First-principles data

formula & system & method & remark & result \\
\hline
clean TiN(100) & tris(dimethylamino)(methyl)silane adsorbed, cell footprint 1.16 nm², gas pressure set to 10 Pa & transition-state theory on r²SCAN+rVV10 & not checked against measurements & log10 of the equilibrium fractional coverage by the intact molecule at 250 °C, ignoring reactions -5.5 \\
non-crystalline Si3N4 with 4.3 surface NH2 and 4.3 surface NH per square nanometer & MoO2Cl2 adsorbed on a full inhibitor layer of 2,2,6,6-tetramethyl-3,5-heptanedione (enol) (bound by Hthd + NH2* → C11H19O2* + NH3; 1.7 per nm²), cell footprint 1.16 nm², gas pressure set to 10 Pa & transition-state theory on HSE06-D3(BJ)//r²SCAN+rVV10 & not checked against measurements; one patch of a glass that a learned potential made; the slab has a lower form; with estimated vibrations & log10 of the equilibrium fractional coverage by the intact molecule at 400 °C, ignoring reactions -9.9 \\
clean (0001) surface of ruthenium & 1-octanethiol adsorbed, cell footprint 1.57 nm², gas pressure set to 10 Pa & transition-state theory on rev-vdW-DF2//r²SCAN+rVV10 & this method missed its lab check on desorption; crowded by its periodic images & log10 of the equilibrium fractional coverage by the intact molecule at 250 °C, ignoring reactions 0.0 \\
a-Al2O3 with a surface OH coverage of 7.2 per nm² & MoCl5 adsorbed on a full inhibitor layer of ethanol (bound by EtOH + OH* → C2H5O* + H2O; 5.4 per nm²), less one molecule per cell,, cell footprint 1.11 nm², gas pressure set to 10 Pa & transition-state theory on optB88-vdW//r²SCAN+rVV10 & not checked against measurements; one patch of a glass that a learned potential made; the slab has a lower form; with estimated vibrations & log10 of the equilibrium fractional coverage by the intact molecule at 400 °C, ignoring reactions -7.9 \\
clean (110) surface of tungsten & MoOF4 adsorbed on a full inhibitor layer of aniline (bound by aniline → C6H6N* + ½ H2; 2.0 per nm²), less one molecule per cell,, cell footprint 1.48 nm², gas pressure set to 10 Pa & transition-state theory on optB88-vdW//r²SCAN+rVV10 & not checked against measurements; with estimated vibrations & log10 of the equilibrium fractional coverage by the intact molecule at 400 °C, ignoring reactions 0.0 \\
clean (111) surface of copper & methoxo(methyl)bis(methylcyclopentadienyl)hafnium adsorbed on a full inhibitor layer of butanethiol (bound by BuSH → C4H9S* + ½ H2; 6.1 per nm²), cell footprint 1.48 nm², gas pressure set to 10 Pa & transition-state theory on rev-vdW-DF2//r²SCAN+rVV10 & not checked against measurements; with estimated vibrations & log10 of the equilibrium fractional coverage by the intact molecule at 250 °C, ignoring reactions -10.9 \\
methylated amorphous SiO2 (a model of SiOCH), with 2.8 Si-CH3 and 1.4 OH per nm² & dicarbonyl(methylcyclopentadienyl)(nitrosyl)molybdenum adsorbed, 1.45 nm² cell, gas at 10 Pa & transition-state theory on optB88-vdW//r²SCAN+rVV10 & not checked against measurements; one patch of a glass that a learned potential made; the slab may have a lower form & log10 of the equilibrium fractional coverage by the intact molecule at 250 °C, ignoring reactions -5.5 \\
amorphous HfO2 with 6.7 OH per nm² & tetrakis(dimethylamido)hafnium adsorbed on a full inhibitor layer of pivalic acid (bound by tBuCOOH + OH* → C5H9O2* + H2O; 3.3 per nm²), less one molecule per cell,, 1.19 nm² cell, gas at 10 Pa & transition-state theory on HSE06-D3(BJ)//r²SCAN+rVV10 & not checked against measurements; one patch of a glass that a learned potential made; with estimated vibrations & log10 of the equilibrium fractional coverage by the intact molecule at 250 °C, ignoring reactions -5.1 \\
silicon (100) surface, 2×1 dimer reconstruction, with one hydrogen atom on each dimer atom & (tert-butyl)phosphine adsorbed, cell footprint 1.18 nm², gas pressure set to 10 Pa & transition-state theory on HSE06-D3(BJ)//r²SCAN+rVV10 & not checked against measurements & log10 of the equilibrium fractional coverage by the intact molecule at 250 °C, ignoring reactions -8.5 \\
amorphous TiO2 with 4.1 OH per nm² & MoO2Cl2 adsorbed on a full inhibitor layer of 3-hexyne (bound by hexyne + H* → C6H11*; 2.7 per nm²), 1.46 nm² cell, gas at 10 Pa & transition-state theory on optB88-vdW//r²SCAN+rVV10 & not checked against measurements; one patch of a glass that a learned potential made; with estimated vibrations & log10 of the equilibrium fractional coverage by the intact molecule at 400 °C, ignoring reactions -8.2 \\
Cu2O(100) with bridging OH at an areal density of 5.6/nm², standing in for copper's native oxide & MoCl5 adsorbed on a full inhibitor layer of aniline (bound by aniline + OH* → C6H6N* + H2O; 4.2 per nm²), less one molecule per cell,, cell footprint 1.43 nm², gas pressure set to 10 Pa & transition-state theory on r²SCAN+rVV10 & not checked against measurements; the adsorbed precursor is ionized, so this holds only at about one per cell; with estimated vibrations & log10 of the equilibrium fractional coverage by the intact molecule at 400 °C, ignoring reactions 0.0 \\
clean (110) surface of molybdenum & Mo(C6H6)2 adsorbed on a full inhibitor layer of (dimethylamino)trimethylsilane (bound by SiMe3(NMe2) → SiC5H14N* + ½ H2; 2.0 per nm²), less one molecule per cell,, cell footprint 1.54 nm², gas pressure set to 10 Pa & transition-state theory on r²SCAN+rVV10 & not checked against measurements; a structure isn't fully relaxed; with estimated vibrations & log10 of the equilibrium fractional coverage by the intact molecule at 250 °C, ignoring reactions 0.0 \\
hydroxylated monoclinic ZrO2(-111), with 4.5 bridging OH per nm² & tetrakis(dimethylamido)hafnium adsorbed on a full inhibitor layer of bis(dimethylamino)dimethylsilane (bound by SiMe2(NMe2)2 + H* → SiC4H12N* + C2H7N; 2.3 per nm²), less one molecule per cell,, 1.33 nm² cell, gas at 10 Pa & transition-state theory on ωB97M-V//r²SCAN+rVV10 & not checked against measurements; with estimated vibrations & log10 of the equilibrium fractional coverage by the intact molecule at 250 °C, ignoring reactions -0.2 \\
clean (001) surface of C54-TiSi2 & tetrakis(dimethylamido)hafnium adsorbed on a full inhibitor layer of butylphosphonic acid (bound by BuPO3H2 → PC4H10O3* + H*; 3.8 per nm²), cell footprint 1.57 nm², gas pressure set to 10 Pa & transition-state theory on optB88-vdW//r²SCAN+rVV10 & not checked against measurements; the slab has a lower form; with estimated vibrations & log10 of the equilibrium fractional coverage by the intact molecule at 250 °C, ignoring reactions -5.1 \\
a-Ta2O5 with a surface OH coverage of 4.7 per nm² & acetic acid adsorbed, cell footprint 1.27 nm², gas pressure set to 10 Pa & transition-state theory on ωB97M-V//r²SCAN+rVV10 & not checked against measurements; one patch of a glass that a learned potential made; the slab has a lower form & log10 of the equilibrium fractional coverage by the intact molecule at 250 °C, ignoring reactions -0.1 \\